| formula | symmetry | functional | remark | formation enthalpy [eV per atom] | measured |
|---|---|---|---|---|---|
| Ca2Ag3Sn | R-3m | SevenNet-l3i5 (machine-learned potential) | - | -0.36 | - |
| LaGa3Al2 | P-3m1 | r²SCAN-L | - | -0.36 | - |
| HfPtCu2 | P4/mmm | DFT-PBEsol | - | -0.32 | - |
| ZrSn2C3 | Imm2 | DFT (r2SCAN) | - | 0.38 | - |
| ZrHf2TaN4 | P2/m | DFT (r2SCAN) | doubtful | -1.68 | - |
| Mg3Zn4Se7 | R3 | DFT-PBEsol | - | -0.89 | - |
| In2Sc3N5 | C2/m | WC | doubtful: it includes the strain energy of another functional's geometry | -1.16 | - |
| CsAgHgSe2 | I-4m2 | DFT-PBEsol | - | -0.53 | - |
| vanadium hemicarbide | P-31m | DFT (r2SCAN) | - | -0.60 | V2C (phase not stated): formation enthalpy -146 kJ/mol (298 K) |
| HfZr3 | Pmm2 | PET-OMAD-S (machine-learned potential) | - | 0.00 | - |
| CuPO4 | I-4 | DFT-PBEsol | - | -1.45 | - |
| MoAu3 | Pmmn | DFT-PBEsol | - | 0.30 | - |
| ScGeS | P4/nmm | PET-MAD-S 1.6 (machine-learned potential) | - | -1.38 | - |
| LiYTe2 | P3m1 | PET-MAD-S 1.6 (machine-learned potential) | - | -1.54 | - |
| VRhGe | F-43m | PET-OMat-S (machine-learned potential) | - | -0.40 | - |
| Hf3SSe3Te2 | P3m1 | r²SCAN-L | doubtful: it includes the strain energy of another functional's geometry | -1.34 | - |